Computed values

| Compound | Symmetry | System | Theory | Result |
|---|---|---|---|---|
| Pd$_{5}$AgAu$_{2}$ | Cmmm | - | r2SCAN+rVV10 | density of states within about 0.4 eV of the Fermi level 1.054 states/eV per atom; energy of mixing from Pd5Ag3 and Pd5Au3 in the Cmmm structure -11.91 meV/atom |
| YRh$_{4}$Ge$_{2}$ | P4$_{2}$/mnm | Rh-site Pt (Pt$_\text{Rh}$), substitution level 1/16 | HSE12 | density of states within about 0.4 eV of the Fermi level 0.394 states/eV per atom |
| ordered Ta$_{0.625}$Nb$_{0.375}$N | Amm2 | - | HSE12s | density of states within about 0.4 eV of the Fermi level 0.127 states/eV per atom; energy of mixing from NbN and TaN in the P63/mmc structure -5.488 meV/atom |
| Heusler NbCo$_{2}$Al | - | neutral Al-on-Nb antisite defect (Al$_\text{Nb}$), 32-site supercell | rVV10 | density of states within about 0.4 eV of the Fermi level 0.461 states/eV per atom; spin polarisation near the Fermi level 40.39 %; net spin moment of the cell 14.15 μB; largest spin moment on one atom 0.982 μB |
| PdNiGe | P4/nmm | As substituting for Ni, 1 in 8 | N12 | density of states within about 0.4 eV of the Fermi level 0.446 states/eV per atom |
| TaTi$_{3}$Mo$_{5}$ | Cm | - | SCAN+rVV10 | density of states within about 0.4 eV of the Fermi level 1.054 states/eV per atom |
| ordered Mg$_{0.75}$Zn$_{0.25}$Ga | P-1 | neutral Ga-on-Mg antisite defect (Ga$_\text{Mg}$) (12-fold site), 32-site supercell | DFT (r2SCAN) | density of states within about 0.4 eV of the Fermi level 0.326 states/eV per atom |
| Ag$_{5}$Bi$_{2}$O$_{6}$ | P-31m | Ag-site Mn (Mn$_\text{Ag}$) (3-fold site), substitution level 1/15 | vdW-DF2 | density of states within about 0.4 eV of the Fermi level 0.137 states/eV per atom; spin polarisation near the Fermi level -13.06 %; net spin moment of the cell 2.938 μB; largest spin moment on one atom 2.424 μB |
| HfNb2CN2 | I4mm | P substituting for C, 1 in 5 | HISS | density of states within about 0.4 eV of the Fermi level 0.176 states/eV per atom |
| Sc2PAs | R-3m | neutral As vacancy, 28-atom cell | HISS | density of states within about 0.4 eV of the Fermi level 0.151 states/eV per atom |
| Ni$_{2}$Ge | P6$_{3}$/mmc | Ge-site Zn (Zn$_\text{Ge}$), substitution level 1/12 | r2SCAN+SOC | density of states within about 0.4 eV of the Fermi level 0.554 states/eV per atom |
| L12 Ni3Fe | Pm-3m | Ge substituting for Ni, 1 in 24 | WC | density of states within about 0.4 eV of the Fermi level 0.897 states/eV per atom; spin polarisation near the Fermi level -61.01 %; largest spin moment on one atom 2.876 μB |